PdAuIn (R-3m), (11-20) surface, 4.4 Å film by HSE06 hybrid DFT -> density of states within about 0.2 eV of the Fermi level 0.450 states/eV per atom
ordered In0.2Al0.8P0.8As0.2 (#160), neutral missing In atom, relative to the pure elements, supercell of 40 atoms by r2SCAN meta-GGA (remark: doubtful) -> formation energy 4.20 eV
HfN(10-10) surface (#194), 5.4 Å thick by DFT (PBEsol) -> surface energy 2.32 J/m²
Cd2MgSe3(10-10) surface (#164), 6.8 Å thick by HSE06 hybrid DFT -> surface energy 0.62 J/m²
V2ScBaO8 (#164), neutral missing O atom (1-fold site), 36-atom supercell by BLYP -> density of states within about 0.4 eV of the Fermi level 0.457 states/eV per atom, spin polarisation near the Fermi level -11.05 %, net spin moment of the cell 0.694 μB, largest spin moment on one atom 0.132 μB
ZnNiCoTi(110) surface (#216), 4.1 Å thick by HSE06 hybrid DFT (remark: doubtful: it includes the strain energy of another functional's geometry) -> surface energy 1.96 J/m²
Ba2TeSe (P4/mmm) by DFT (PBEsol) -> volume 33.5 Å³ per atom
In3B2PAs4 (Imm2), (100) surface, 7.6 Å film by MS1 -> work function 4.38 eV